Computed values

## the gas-phase dissociative electron attachment e⁻ + Co(acac) → Co + acac⁻, acac: acetylacetonato
PBE0-D3(BJ)//ωB97X-D3(BJ) results
remark: not checked against measurements
thermochemical threshold at 0 K: 0.98 eV